Simulation summary

crystal & symmetry & method & correction by diffusion Monte Carlo to the cohesive energy [eV per atom] \\
\hline
Mg4SiS6 & Cc, monoclinic & diffusion Monte Carlo on cohesion (with LDA's fixed nodes, against r2SCAN) & -0.03 \\
Al2Si2O7 & C2/c & diffusion Monte Carlo on cohesion (with LDA's fixed nodes, against r2SCAN) & 0.01 \\
CsHS2O7 & P-1 & diffusion Monte Carlo on cohesion (with LDA's fixed nodes, against r2SCAN+rVV10) & -0.18 \\
Na2Mg(CO3)2 & R-3, rhombohedral & diffusion Monte Carlo on cohesion (with LDA's fixed nodes, against r2SCAN) & -0.04 \\
Sr2BeO3 & Cmce & diffusion Monte Carlo on cohesion (with LDA's fixed nodes, against r2SCAN) & -0.13 \\
Sr3(BO3)P & P63/mmc & diffusion Monte Carlo on cohesion (with LDA's fixed nodes, against r2SCAN) & -0.12 \\
Sc2OSe2 & C2/m & diffusion Monte Carlo on cohesion (with LDA's fixed nodes, against r2SCAN) & -0.09 \\
CaCN2 & R-3m & diffusion Monte Carlo on cohesion (with LDA's fixed nodes, against r2SCAN) & -0.07 \\
Ca4N2S & Cmcm, orthorhombic & diffusion Monte Carlo on cohesion (with LDA's fixed nodes, against r2SCAN+rVV10) & -0.31 \\
K3HSe2O8 & C2/c & diffusion Monte Carlo on cohesion (with LDA's fixed nodes, against r2SCAN) & -0.01 \\
fluoro-tremolite Ca2Mg5Si8O22F2 & - & diffusion Monte Carlo on cohesion (with LDA's fixed nodes, against r2SCAN) & 0.02 \\
ScAlCO & P63mc, hexagonal & diffusion Monte Carlo on cohesion (with LDA's fixed nodes, against r2SCAN) & -0.03 \\